First-principles data

Compound; Symmetry; System; Theory; Remark; Result
TiSi₂; Fddd, orthorhombic; Mo randomly substituted for Ti, 2.9 per 100 lattice sites, or 9% of the Ti sites, atoms at rest, averaged over directions; r2SCAN + Kubo-Greenwood on PBEsol geometries; the extrapolation to zero broadening is over 20% unsure; "residual electrical resistivity 20.9 μΩ-cm; residual resistivity per unit defect concentration 7.3 μΩ cm per % of sites"
4H-SiC; P63mc; Al on Si's site next to Sc on Si's site, 4H polytype, charge -1, spin 1/2, on the hexagonal site of Si and the quasi-cubic site of Si, about Cs symmetry, nucleus: Si with 4 C at 1.85 to 1.91 Å, 3.36 Å from the atom with the most spin, mean of 2 alike; HSE06; the isotropic part lacks core polarization; "²⁹Si HFC Axx (principal value of smallest magnitude) 0.57 MHz; ²⁹Si hyperfine parameter A2 (principal values ordered by magnitude) 1.57 MHz; largest-magnitude principal value of the ²⁹Si hyperfine tensor 1.91 MHz"
Si₃H₈* → SiH₃SiHSiH₃* + H* on Ru/Si-terminated RuSi(110) (CsCl-type) with 7.2 Cl per nm² already adsorbed; -; 0.97 nm² cell; harmonic transition-state theory on RPBE//rev-vdW-DF2; "the surface itself rearranges; the layer rearranges into a higher form than its reference, and a lower one may exist; it may split as it lands; the barrier may be too high, as the path starts above the reactants' lowest state"; "log₁₀ of the forward rate constant kf (s⁻¹) at 200 °C 0.3; log₁₀ of the forward rate constant kf (s⁻¹) at 300 °C 2.6; log₁₀ of the forward rate constant kf (s⁻¹) at 400 °C 4.2"
zircon (ZrSiO₄); -; zirconium-site lanthanum complexed with zirconium-site yttrium, charge 0, spin 1, about C1 symmetry, nucleus: Zr with 8 O at 2.05 to 2.30 Å, 2.12 Å from the atom with the most spin; DD-PBE0 on HSE06 geometries; "the defect's images may have set the spin's place; the isotropic part lacks core polarization"; b(⁹¹Zr) (axial hf coupling, A∥ = a + 2b) 0.24 MHz
polar orthorhombic HfO₂; Pca2₁, orthorhombic; oxygen-site carbon complexed with oxygen-site fluorine, charge +2, spin 1/2, on the O site with 3 Hf at a mean 2.10 Å and the O site with 3 Hf at a mean 2.10 Å, about C1 symmetry, nucleus: O with 3 Hf at 2.04 to 2.12 Å, 2.71 Å from the atom with the most spin; PBEsol on HSE06 geometries; the electron may be partly the host's own; "a_iso(¹⁷O) -5.32 MHz; electron–nuclear dipolar coupling constant T for ¹⁷O (A∥ = A_iso + 2T) -3.21 MHz; e²qQ/h for ¹⁷O 1.61 MHz; ∫(ρ↑ − ρ↓) dV over the atom's Voronoi cell 0.024 electrons"
clean TiC(100); -; ordered monolayer of the thiol C8H18S (R-SH → RS* + ½ H2, R = octyl), 3.57 molecules per nm², 1 per cell; optB88-vdW on rev-vdW-DF2 geometries; not checked against measurements; energy of reaction per attached molecule starting from the unfunctionalised substrate and the gas (negative if downhill) -1.73 eV
aqueous cleavage of the Ge-H bond of GeH2(GeH3)-H (a cluster model of germanium) by acid hydrolysis with H3O⁺; -; 3 further explicit waters, etchant at 1 mol/L, direct path with no adduct; ωB97M-V/SMD//B3LYP-D4; "this method missed its lab check; ωB97M-V's barriers for Ge and SiGe are far above those from measured etch rates"; "gas-phase electronic term ΔE‡_gas of the Gibbs energy of activation at 25 °C 78.4 kJ mol⁻¹; solvation contribution to the Gibbs free energy of activation (implicit solvent, 25 °C) 11.1 kJ mol⁻¹; zero-point correction to the Gibbs free energy barrier at 25 °C 2.9 kJ mol⁻¹; thermal enthalpy contribution to the Gibbs free energy of activation at 25 °C -1.6 kJ mol⁻¹; entropic component of the activation free energy (−TΔS, 25 °C) 53.3 kJ mol⁻¹"
gas-phase ion-pair formation e⁻ + CuCp(C2H4) → Cu(C2H4)⁺ + Cp⁻ + e⁻; -; -; CCSD(T)//ωB97X-D3(BJ); not checked against measurements; 0 K thermochemical limit for the reaction 8.32 eV
a free-standing (0001) film of 7 cation layers cut from wurtzite (P63mc) GaN; -; 2×2 cell, with 3 × (OH⁻ added on the positive face and H⁺ added on the negative face), doped with 1 In for Ga per 35 Å² cell, dopants in the middle layers; LDA on r2SCAN+rVV10 geometries; "not checked against measurements; sensitive to the arrangement of H; its sign can depend on which middle layer the dopants took"; doping-induced shift of the vacuum level at the positive polar face relative to that at the negative polar face -0.10 eV
hydroxylated α-cristobalite SiO₂(101) (single silanols, 4.9 OH/nm²); -; "reaction O-WF5* + AcOH → O-WF4(OAc)* + HF (co-reactant's ligand exchange; following O-H* + WF6 → O-WF5* + HF; the grafted W is bonded to one O of the surface), 1.63 nm² cell"; transition-state theory on HSE06-D3(BJ)//r2SCAN+rVV10 with a ωB97M-V cluster correction; "r2SCAN+rVV10 missed its lab check on barriers; a lower path may exist"; "log10(kf/s⁻¹) at 300 °C starting from the adsorbed pre-reaction complex 1.4; log10(kf/s⁻¹) at 400 °C starting from the adsorbed pre-reaction complex 2.9"
elementary step MoF₆* + Si* → MoF₅* + SiF* on Mo(111); -; -; RPBE//rev-vdW-DF2; this method puts whole depositions too far uphill; reaction energy at infinite separation of the adsorbed species -1.22 eV
the gas-phase protolysis Ti(CH3)Cl3 + H2O2 → Ti(OOH)Cl3 + CH4; -; -; PW6B95-D3(BJ)//ωB97X-D3(BJ); the same calculation in ωB97M-V missed its lab check on activation energies; ΔH‡(298 K) relative to separated reactants on the singlet surface 26.4 kJ mol⁻¹
HfO₂ in the orthorhombic Pbcn structure with 6.25% Al and 6.25% Ta substitution on the cation sublattice; -; clamped to the polar phase's (001) plane at 0% biaxial strain, in its own lowest orientation, one quasi-random Hf28Al2Ta2O64 cell; PBEsol; not checked against measurements; "pseudocubic lattice parameter, shortest axis 4.981 Å; intermediate pseudo-cubic cell parameter 5.230 Å; longest pseudocubic lattice parameter 5.572 Å"
wurtzite GaN; P63mc; Fe on Ga's site next to Sn on Ga's site, net spin 5 μB at charge +1 and 4 μB at charge 0, in a metastable form at charge 0; HSE06; -; "generalised configuration coordinate offset ΔQ between the +1 and 0 charge states 0.93 amu^½ Å; maximum atomic displacement between charge states +1 and 0 0.09 Å"
rutile-phase TiO₂ containing 1 Mg in place of Ti and 1 vacant O site per 8 formula units; -; lowest arrangement found, (101) film clamped to the lattice of RuO2, space group P1, the ideal rutile cell's axes; LDA; "not checked against measurements; for one orientation of the dopants; the film keeps a shear from its dopants' order"; "lattice parameter a 4.581 Å; b-axis length 4.431 Å; cell parameter along the c axis 2.967 Å"
F–Si(100)(2×1) with one Si–F bond per dimer atom; -; "surface F atom (bonded to Zr of the adsorbate; 2.6 Å above the adsorbate-free surface's top heavy atom; one of 2 alike) beside reacted Zr(NMe2)4 (split into C4H12F2N2Zr (with F2 from the slab, with no bond to the surface) and 2 × C2H6N (on Si)), coverage 0.85 per nm²"; HSE06 ΔSCF on r2SCAN+rVV10 geometries; "its lab check passed, but had no case like this; other products may be lower"; F 1s core ionization energy (relative to the vacuum level of the surface with no adsorbate, calibrated using one experimental peak) 689.68 eV
Ge(100)-2×1 with the dangling bond of every dimer atom saturated by one F; -; "etch step (*Ge)GeF3 + F2(g) → *GeF + GeF4(g) (F2 breaking the last Ge-Ge back bond; once the site has reacted with 2 F2), 1.28 nm² cell"; r2SCAN+rVV10; "not checked against measurements; may include the relief of strain in an etched pit"; ΣE(isolated products) − ΣE(isolated reactants) -5.21 eV
O-site N in amorphous Ga-Zn mixed oxide ([Ga]:[Zn] = 1:5); -; at an O site originally bonded to Zn at 1.85 Å, Zn at 1.94 Å, Zn at 2.02 Å, Zn at 2.44 Å; HSE06 (relaxed in HSE06); "a learned potential made the glass; not checked against measurements, and a related check on crystals missed; the RPA puts such levels lower in energy; one site in one model; includes a lasting rearrangement of the glass"; transition level (+/-) below Ec 0.82 eV
the transition state for diffusion of O into the Al/Ru-terminated RuAl(110) surface; -; the most weakly bound atom of an adsorbed layer of 5.3 O atoms/nm² (4 per cell), with the others left on the surface, between its most stable site on the surface and that up to 2.15 Å deep; rev-vdW-DF2; -; "largest shift in a host atom's position caused by all oxygen atoms in the cell 0.60 Å; O-induced host strain energy (supercell total for all O atoms) 2.31 eV"
ZnO (P63mc) with Ta on 6.25% of the Zn sites (2.6×10²¹ cm⁻³); -; periodic array of neutral dopants, at the undoped r2SCAN lattice, site symmetry 1, no spin-orbit coupling; r2SCAN; "not checked against measurements; the host is distorted throughout the cell; another form is close in energy, and other methods may prefer it; its carriers are neither clearly free nor bound"; "dopant-induced energy shift of the lowest-lying state split from the valence-band edge -0.568 eV; SW of the lowest VBM sublevel 7 %; ΔE on doping of the 2nd-lowest split VBM level -0.047 eV; VBM spectral weight (second split component from the bottom) 52 %"
amorphous oxide with a metal composition of In:Ga:Zn = 1:3:6; -; "Zn atom (neighbours O at 1.86 and 1.86 Å; H at 1.58 Å; nearest metal Zn at 2.99 Å; 1.58 Å from the defect) at an O vacancy holding one H (charge +1; as H on metal; the missing O was bonded to 1 Ga and 3 Zn; nearest metals Zn at 1.7 Å, Zn at 2.1 Å, Ga at 2.7 Å, Zn at 2.7 Å and Ga at 3.5 Å)"; LAK on r2SCAN geometries; "such values missed their lab check; a learned potential made the glass"; "⁶⁷Zn quadrupole coupling C_Q (eQV_zz/h) 58.9 MHz; EFG asymmetry parameter η 0.13"
isolated P adatom on single-layer WSe₂; -; -; PBEsol; not checked against measurements; E_ads (vs. isolated atom, negative = bound) -0.631 eV
OH adsorbate on bixbyite Y₂O₃(111) bearing 9.3 F per nm² from fluorination; -; coverage 0.52 per nm², intact; RPBE-D3//r2SCAN+rVV10; "not checked against measurements; a self-trapped state could be lower; the gap nearly closes, so it's sensitive to the cell and method; one of several forms of this termination; a bond of the surface opens"; adsorbate binding energy Eb (more negative = stronger binding) -1.46 eV
C; Fd-3m; Al on C's site next to O on C's site, charge 0, spin 1/2, about Cs symmetry, nucleus: Al with 1 O at 1.71 Å and 3 C at 1.77 to 1.80 Å, part of the defect, 2.66 Å from the atom with the most spin; HSE06; -; "²⁷Al quadrupolar coupling constant 23.6 MHz; EFG asymmetry parameter η 0.13; ∫(ρ↑ − ρ↓) dV over the atom's Voronoi cell 0.007 electrons; d contribution to the site's PAW-sphere spin magnetisation 0.001 electrons"